Cl on O's site next to Zn on Ga's site in β-Ga2O3 in C2/m was studied in r2SCAN, where its lowest obtained energy ΔE$_{min}$ at 3.3 Å defect spacing and charge 0, measured from the closest-pair configuration equals 0.65 eV, its lowest obtained energy ΔE$_{min}$ at 3.55 Å defect spacing and charge 0, measured from the closest-pair configuration equals 0.62 eV, its lowest obtained energy ΔE$_{min}$ at 4.29 Å defect spacing and charge 0, measured from the closest-pair configuration equals 0.65 eV and its lowest obtained energy ΔE$_{min}$ at 4.49 Å defect spacing and charge 0, measured from the closest-pair configuration equals 0.70 eV.
Within r2SCAN, the C–F complex (CO–FO) in monoclinic hafnium oxide in P2$_{1}$/c is found to have a lowest obtained energy ΔE$_{min}$ at 4.81 Å defect spacing and charge -1, measured from the closest-pair configuration of 0.43 eV.
The Sr–Y complex (SrZr–YZr) in monoclinic zirconia in P2$_{1}$/c was studied in r2SCAN, where its lowest obtained energy ΔE$_{min}$ at 4.56 Å defect spacing and charge -3, measured from the closest-pair configuration equals -0.08 eV.
The Be–Sn complex (BeGa–SnGa) in wurtzite gallium nitride was studied in r2SCAN, where its lowest obtained energy ΔE$_{min}$ at 4.5 Å defect spacing and charge 0, measured from the closest-pair configuration equals 0.19 eV.
Within r2SCAN, Ca on Al's site next to Zn on Al's site in wurtzite AlN in P63mc is found to have a lowest obtained energy ΔE$_{min}$ at 4.37 Å defect spacing and charge -2, measured from the closest-pair configuration of -0.20 eV.
Al on Si's site next to Be on Si's site in 4H-SiC in P63mc was studied in r2SCAN, where its lowest obtained energy ΔE$_{min}$ at 4.36 Å defect spacing and charge -3, measured from the closest-pair configuration equals -0.35 eV.
Within r2SCAN, the Ge–Zr complex (GeAl–ZrAl) in alpha-alumina is found to have a lowest obtained energy ΔE$_{min}$ at 3.85 Å defect spacing and charge +2, measured from the closest-pair configuration of 0.05 eV.